DFT results

Q: What does PBE give for tetragonal Fe3Ni2 (P4/mmm, #123) (+2.4% biaxial strain parallel to (001)) (remark: doubtful)?
A: The total energy per atom referenced to zero strain is 7.473 meV per atom.